crystal & case & functional & remark & result \\
\hline
the reaction RuO2* → RuO* + O* on Ru(0001) precovered with 3.9 C per nm² & 1.02 nm² cell & RPBE//rev-vdW-DF2 & this method puts whole depositions too far uphill; the layer rearranges into a higher form than its reference, and a lower one may exist; the search may have missed a lower arrangement of the layer & ΔE$_r$ (each adsorbed species calculated separately) -0.12 eV \\
unpassivated TiN(100) surface & reaction Hf(NMe2)3* → Hf(NMe2)2* + NMe2* (further dissociation; following Hf(NMe2)4 → Hf(NMe2)3* + NMe2*; the grafted Hf is bonded to one N of the surface), in-plane supercell area 1.16 nm² & r²SCAN+rVV10 & not checked against measurements; its electronic state is in doubt; other bonds change too & Δ$_r$E 0.70 eV \\
elementary step CH$_3$N* + * → CH$_2$N* + H* on Mo(321) & - & rev-vdW-DF2 & not checked against measurements & ΔE$_r$ (each adsorbed species calculated separately) -0.59 eV \\
the reaction SiCl2CH3* → SiClCH3* + Cl* on Ni/Si-terminated NiSi(111) & - & rev-vdW-DF2 & not checked against measurements & ΔE$_r$ (each adsorbed species calculated separately) -0.52 eV \\